Simulation summary

the aqueous cleavage of the Si-As bond of SiH2(OH)-AsH2 (a cluster model of arsenic-doped silicon) by HF2⁻, 3 further explicit waters, etchant at 1 mol/L, associative path by ωB97M-V/C-PCM//B3LYP-D4 (remark: this method missed its lab check) -> Gibbs free energy of activation ΔG‡ at 25 °C for the greatest climb from the reactants or any previously reached minimum 48.0 kJ mol⁻¹, per-bond log10 TST rate (rate in s⁻¹) for 1 M etchant at T = 25 °C 4.4
tetragonal HfO<sub>2</sub>:In,Ta (P42/nmc, 6.25% In and 6.25% Ta relative to all cations), fully relaxed, single Hf<sub>28</sub>In<sub>2</sub>Ta<sub>2</sub>O<sub>64</sub> SQS by HSE06 on r2SCAN+rVV10 geometries (remark: not checked against measurements) -> calculated band gap E<sub>g</sub> (counting any defect levels) 5.43 eV